Calculated properties

Cl substituting for Si at the coincidence interface of B20 CoSi(001) with TiN(001), most favorable segregation site, 1 solute per 0.77 nm², supercell with 4:9 surface cells, rotation angle 0°, in-plane strains in TiN of -2.4% and -2.4% by DFT (r2SCAN) (remark: an idealized interface, with no sites tried inside the TiN; r2SCAN probably overstates its magnetism; the host has moments that may be an artifact; the interface was relaxed in a higher electronic state) -> d_min(Cl-Co) at the Cl solute 2.12 Å, d_min(Cl-Ti) at the Cl solute 2.31 Å, d_min(Cl-N) at the Cl solute 2.73 Å, net atomic charge of the Cl solute (Bader) -0.65 e, Voronoi polyhedral volume of the Cl solute atom 13.9 Å3
Cl substituting for Si at the coincidence interface of B20 CoSi(001) with two sheets of graphene, energetically preferred site, 0.77 nm² of interface per solute atom, supercell of 4:15 surface unit cells, rotated 15°, graphene strain 0.8% and -3% by r²SCAN+rVV10 (remark: an idealized interface, with no sites tried inside the graphene; r2SCAN probably overstates its magnetism; may not be fully relaxed; the host has moments that may be an artifact; the interface was relaxed in a higher electronic state) -> d_min(Cl-Co) at the Cl solute 2.15 Å, d_min(Cl-C) at the Cl solute 2.74 Å, net atomic charge of the Cl solute (Bader) -0.56 e, Hirshfeld magnetic moment of the chlorine solute 0.02 Bohr magnetons, Voronoi polyhedral volume of the Cl solute atom 18.2 Å3